DFT results

Within HSE06, HgSnS2 (P3m1, trigonal) (+1% uniaxial strain along [11-20]) (remark: doubtful: two programs disagree under PBEsol) is found to have a calculated VBM–CBM gap of 0.51 eV.

NbTiGe2Si2 (C2, monoclinic) was studied in MACE-MPA-0 (machine-learned potential), where its lowest ω_opt(Γ) (< 0 if imaginary) equals 132.1 1/cm.